Within GGA-PBE, selenium (space group #12) is found to have an average of the 6 shortest interatomic distances from the Se site of 2.866 Å.
Within r²SCAN, lead cadmium selenide (PbCd4Se5) (space group #12) is found to have an average of the 6 shortest interatomic distances from the Se site of 2.892 Å.
Within GGA-PBE, zinc selenate (space group #13) is found to have an average of the 6 shortest interatomic distances from the Se site of 1.860 Å.
Mg5ZnSe6 (space group C2/m) was studied in GGA-PBEsol, where its average of the 6 shortest interatomic distances from the Se site equals 2.711 Å.
ordered Sn0.25Ge0.75Se (space group #12) was studied in r²SCAN, where its average of the 6 shortest interatomic distances from the Se site equals 2.868 Å.